monoclinic zirconium(IV) oxide, substitutional Ti on the Zr site paired with substitutional La on the Zr site (Ti_Zr–La_Zr), charge -2, spin 1/2, about C1 symmetry, nucleus: Zr with 7 O at 2.06 to 2.23 Å, 3.27 Å from the atom with the most spin by PBEsol on HSE06 geometries (remark: hardly checked against measurements for such a metal; the isotropic part lacks core polarization) -> axial ⁹¹Zr hyperfine coupling b (A∥ = a + 2b) -0.30 MHz
hafnium zirconate (HfZrO4) [Pc], substitutional Y on the Zr site (Y_Zr), polar orthorhombic phase, Hf and Zr in alternate (001) planes, charge +1, spin 1, about C1 symmetry, nucleus: Zr with 7 O at 2.08 to 2.19 Å, 2.13 Å from the atom with the most spin by PBEsol on HSE06 geometries (remark: a lower, rearranged state exists; the isotropic part lacks core polarization) -> axial ⁹¹Zr hyperfine coupling b (A∥ = a + 2b) -0.30 MHz